DFT results

| formula | symmetry | system | method | remark | result |
|---|---|---|---|---|---|
| orthorhombic barium titanium oxide | C222₁ | Gd replacing Ba (site 1 of 2), 1-in-6 replacement | DFT-PBEsol | doubtful: the result may have an error that comes from the set-up or the analysis | mean distance from the doped site to its 12 nearest neighbours 2.787 Å |
| Te2As2S | - | sheet | DFT-r2SCAN | - | electron affinity 5.11 eV |
| WNi2Cu | P4/mmm | (110) surface, 5.6 Å film | DFT-r2SCAN | - | surface energy 2.64 J/m2 |
| tetragonal Ag₁₂BiSbSn₂ | I4/mmm | - | DFT-PBEsol | - | volume 18.6 Å³/atom |